Simulation summary

When an As vacancy with extra H near the Ga-terminated GaAs(001)/Al2O3 interface (1.7 Å into the GaAs from interface 1, the upper cation-terminated (001) face of GaAs against Al2O3) is calculated with HSE06 hybrid DFT (remark: one site in one model; shallow levels aren't counted; the passivant doesn't stay bonded at the defect; includes a wider rearrangement of the stack; its depth differs with its charge), the equilibrium trap charge state with the Fermi level at E_v of GaAs is 2 e and the equilibrium charge state with E_F at the conduction band edge of GaAs is 0.00 e.